DFT results

tetragonal Pd8P in I4/mmm by r2SCAN → Drude plasma frequency 4.54 eV, √⟨v_F²⟩ 3.04 ×10⁵ m/s, ρ_0 × λ 8.55 ×10⁻¹⁶ Ω m², ħω_p,min 4.43 eV, maximum plasma frequency 4.75 eV, product of resistivity and electron mean free path along the most favourable axis 8.31 ×10⁻¹⁶ Ω m²
rhombohedral Y8NTe4Se3 in R-3m by r²SCAN+rVV10 → Drude plasma frequency 2.22 eV, √⟨v_F²⟩ 3.47 ×10⁵ m/s, ρ_0 × λ 38.3 ×10⁻¹⁶ Ω m², ħω_p,min 1.35 eV, maximum plasma frequency 2.54 eV, product of resistivity and electron mean free path along the most favourable axis 29.5 ×10⁻¹⁶ Ω m²
orthorhombic Au4ZnGa in Cmc21 by r2SCAN → Drude plasma frequency 5.44 eV, √⟨v_F²⟩ 9.02 ×10⁵ m/s, ρ_0 × λ 16.0 ×10⁻¹⁶ Ω m², ħω_p,min 5.10 eV, maximum plasma frequency 5.81 eV, product of resistivity and electron mean free path along the most favourable axis 14.4 ×10⁻¹⁶ Ω m²
NiIrZn in C2/m by r2SCAN → Drude plasma frequency 3.96 eV, √⟨v_F²⟩ 3.67 ×10⁵ m/s, ρ_0 × λ 12.9 ×10⁻¹⁶ Ω m², ħω_p,min 3.44 eV, maximum plasma frequency 4.27 eV, product of resistivity and electron mean free path along the most favourable axis 11.5 ×10⁻¹⁶ Ω m²
TiPdZnAl in F-43m by r2SCAN → Drude plasma frequency 4.40 eV, √⟨v_F²⟩ 5.02 ×10⁵ m/s, ρ_0 × λ 12.9 ×10⁻¹⁶ Ω m²
tetragonal Sc3RhO in I4/mcm by r2SCAN → Drude plasma frequency 3.00 eV, √⟨v_F²⟩ 2.84 ×10⁵ m/s, ρ_0 × λ 16.7 ×10⁻¹⁶ Ω m², ħω_p,min 2.93 eV, maximum plasma frequency 3.12 eV, product of resistivity and electron mean free path along the most favourable axis 16.5 ×10⁻¹⁶ Ω m²
Ni2SnTe3 in P-3m1 by r²SCAN+rVV10 → Drude plasma frequency 3.91 eV, √⟨v_F²⟩ 4.62 ×10⁵ m/s, ρ_0 × λ 16.4 ×10⁻¹⁶ Ω m², ħω_p,min 3.28 eV, maximum plasma frequency 4.19 eV, product of resistivity and electron mean free path along the most favourable axis 14.6 ×10⁻¹⁶ Ω m²
orthorhombic CaSn2Se4 in Cmcm by r²SCAN+rVV10 → Drude plasma frequency 1.77 eV, √⟨v_F²⟩ 3.59 ×10⁵ m/s, ρ_0 × λ 61.4 ×10⁻¹⁶ Ω m², ħω_p,min 0.92 eV, maximum plasma frequency 2.52 eV, product of resistivity and electron mean free path along the most favourable axis 32.4 ×10⁻¹⁶ Ω m²